DFT results

Task: estimate the ωB97M-V/SMD//B3LYP-D4 with no outer waters result for [CeF3(OH)(H2O)3]⁰(aq) (pent. bipyramidal, mult. = 1).
Answer: lowest Wiberg bond order from Ce to F 0.82, highest Wiberg bond order from Ce to F 0.87, Wiberg bond order from Ce to hydroxide 1.09, lowest Wiberg bond order from Ce to water 0.29 and highest Wiberg bond order from Ce to water 0.32